Computed values

[RPBE//rev-vdW-DF2] the reaction CH3CH2I* → C2H5* + I* on Ru(0001) precovered with 9.8 O per nm², 1.02 nm² cell (remark: a structure isn't fully relaxed): activation barrier from the adsorbed reactant = 0.75 eV, energy of the transition state less that on the clean surface, both relative to the gas = 0.91 eV
[optB88-vdW//rev-vdW-DF2] surface reaction Si₃H₈(a) → SiH₃SiHSiH₃(a) + H(a) on the Si termination of HfSi(210) (unit cell axes b < c < a) (remark: the same calculation in rev-vdW-DF2 missed its lab check; an adsorbate has partly split; the barrier may be too low, as DFT didn't follow the whole path): activation barrier from the adsorbed reactant = 0.62 eV
[r²SCAN+rVV10//rev-vdW-DF2] the reaction Hhfac* → hfac* + H* on Rh(100), Hhfac: hexafluoroacetylacetone (enol), hfac: hexafluoroacetylacetonate (remark: the same calculation in rev-vdW-DF2 missed its lab check): activation barrier from the adsorbed reactant = 0.95 eV, energy of the transition state relative to the gas-phase reactant = -2.11 eV
[r²SCAN+rVV10//rev-vdW-DF2] dissociation of adsorbed CH₃CH₂CH₂ into adsorbed CH₃CHCH₂ and H on the Co/Si-terminated CoSi₂(110) surface (remark: the same calculation in rev-vdW-DF2 missed its lab check): activation barrier from the adsorbed reactant = 0.58 eV
[r²SCAN+rVV10//rev-vdW-DF2] the reaction MoHCp2* → MoH(Cp)* + (Cp)* on Mo(111) (remark: the same calculation in rev-vdW-DF2 missed its lab check; an adsorbate's ring lies on the surface, and has nearly left its metal): activation barrier from the adsorbed reactant = 0.35 eV
[RPBE//rev-vdW-DF2] reaction AlH3(N(CH3)3)* → AlH3* + N(CH3)3* on Al-terminated RuAl(100) precovered with 2.5 Me-amd per nm², 1.61 nm² cell, Me-amd: N,N'-dimethylacetamidinate (remark: only an estimate, as no saddle converged; the top lies below the separated reactants or products): activation barrier from the adsorbed reactant = -0.02 eV
[optB88-vdW//rev-vdW-DF2] CHCO* dissociation to CHC* + O* at the (100) surface of iridium (remark: the same calculation in rev-vdW-DF2 missed its lab check): activation barrier from the adsorbed reactant = 1.54 eV
[optB88-vdW//rev-vdW-DF2] the reaction Si2H6* → SiH3SiH2* + H* on Si-terminated C54-TiSi2(111) precovered with 1.7 C6H6 per nm², 1.82 nm² cell (remark: the same calculation in rev-vdW-DF2 missed its lab check on clean surfaces' barriers; an adsorbed state may be short-lived; it may split as it lands): activation barrier from the adsorbed reactant = 0.09 eV